Calculated properties

formula, case, method, remark, "lowest-formation-energy charge state, E_F at VBM of β-Ga₂O₃ [e]", most stable charge state q with Fermi level at the conduction-band minimum of β-Ga₂O₃ [e]
NH-decorated O vacancy near the interface of amorphous Al₂O₃ on a β-Ga₂O₃(-201) substrate, at a depth of 1.1 Å in amorphous Al₂O₃ from interface 1, DFT-HSE06, one site in one model; shallow levels aren't counted; the passivant doesn't stay bonded at the defect; includes a wider rearrangement of the stack; a more oxidized form may be more stable; a charge that is stable in HSE06 wasn't tried in r2SCAN, 6, 0.00